tetragonal CaIrSn (P4/nmm, #129) / PBEsol / mean density of states in a window of roughly ±0.2 eV centred on EF: 0.491 states/eV per atom / modulus of rigidity (Hill average): 36.26 GPa / Hill-averaged Young's modulus: 93.25 GPa / C11: 147.0 GPa / C12: 50.59 GPa / C13: 39.36 GPa